Computed values

Hf(NEtMe)4 adsorbed on bare α-quartz SiO2(0001), closed by siloxane bridges, molecular adsorbate, areal density 0.70 nm⁻² by rev-vdW-DF2//r²SCAN+rVV10 (remark: not checked against measurements) -> adsorption energy (negative if bound) -0.66 eV
NH3 adsorbed on Si(100)-(2×1), with one F on each dimer atom, coverage 0.85 per nm², intact by RPA@PBEsol//r²SCAN+rVV10 (remark: not checked against measurements) -> adsorption energy (negative if bound) -0.45 eV
iPrNH2 adsorbed on hydroxylated α-Al2O3(0001), with 15.3 bridging OH per nm², coverage 0.73 per nm², intact by RPBE-D3//r²SCAN+rVV10 (remark: not checked against measurements) -> adsorption energy (negative if bound) -0.66 eV
RuCp2 adsorbed on fluorinated monoclinic HfO2(001), with 7.6 bridging F per nm², molecular adsorbate, areal density 0.95 nm⁻² by RPA+rSE@PBEsol//r²SCAN+rVV10 (remark: not checked against measurements; one of several forms of this termination; the surface is metastable, as it has a lower form) -> adsorption energy (negative if bound) -0.72 eV